Computed values

With DFT-HSE06, we obtain for orthorhombic LuSeBr in Pmmn a theoretical minimum direct energy gap of 3.10 eV.

With DFT-HSE06, we obtain for 8H-silicon carbide in P6₃mc a theoretical minimum direct energy gap of 3.86 eV, a crystallographic density D_x of 3.24 g/cm^3 and an E_hull (compound itself excluded from the hull) of -276 meV per atom. Experiment gives SiC (cubic, F-43m) a smallest direct gap of 6.0 eV (300 K). Experiment gives SiC (mixed 4H and 6H, P63mc) a density of 3.21 g/cm³ (ceramic, sintered with 1.5 wt% C added, about 0.6 wt% O in powder).

With r2SCANh, we obtain for orthorhombic HfZr₂N₄ in Pnma a theoretical minimum direct energy gap of 1.26 eV, a theoretical band gap including spin-orbit coupling of 1.18 eV, a crystallographic density D_x of 8.29 g/cm^3 and an E_hull (compound itself excluded from the hull) of 80 meV per atom.

With DFT-HSE06, we obtain for monoclinic Er₂GeO₅ in C2/c (remark: 4f levels left out) a theoretical minimum direct energy gap of 5.72 eV and a theoretical band gap including spin-orbit coupling of 5.71 eV.